the reaction MoF6* → MoF5* + F* on Mo(321) precovered with 10.8 O per nm², 1.11 nm² cell; harmonic transition-state theory on optB88-vdW//rev-vdW-DF2 (remark: the same calculation in rev-vdW-DF2 missed its lab check on clean surfaces' barriers; the layer rearranges into a higher form than its reference, and a lower one may exist; may be too fast, as any rise to the separated fragments isn't counted; further bonds break past the saddle); log10 of the reactive sticking coefficient at 300 °C, neglecting site blocking by the layer 0.0
reaction Ru(C6H6)(chd)* → Ru(cyclo[CCHCHCHCHCH])(chd)* + H* on Ru(10-15) precovered with 5.9 O per nm², 1.69 nm² cell, chd: 1,3-cyclohexadiene; harmonic transition-state theory on RPBE//rev-vdW-DF2 (remark: the layer rearranges into a higher form than its reference, and a lower one may exist; the search may have missed a lower arrangement of the layer; may be too fast, as any rise to the separated fragments isn't counted); log10 of the reactive sticking coefficient at 300 °C, neglecting site blocking by the layer -9.5
N2H4* → NH2NH* + H* step on an Rh(111) slab with 2.5 Me-amd per nm² already adsorbed, 1.57 nm² cell, Me-amd: N,N'-dimethylacetamidinate; harmonic transition-state theory on r²SCAN+rVV10//rev-vdW-DF2 (remark: the same calculation in rev-vdW-DF2 missed its lab check on clean surfaces' barriers; any barrier to entering the layer is left out; the slab's lower magnetic state isn't used); log10 of the reactive sticking coefficient at 300 °C, neglecting site blocking by the layer 0.0